Computed values

formula  symmetry  case  functional  result
TiTe  Pnma, orthorhombic  on the lattice of ZrTe  SevenNet-l3i5 (machine-learned potential)  Γ-point frequency of the computational cell's topmost phonon branch 204.6 cm⁻¹
3R delafossite YCuO2  -  +4.5% shear strain between [11-20] and [1-100]  HSE06  computed direct band gap 4.045 eV
Ba2MgCaSe4  P2/m  -  AM05  computed direct band gap 1.756 eV
Cs4AuCuAs2  C2/m  at 8 GPa  PBEsol+D3  computed energy gap 0.41 eV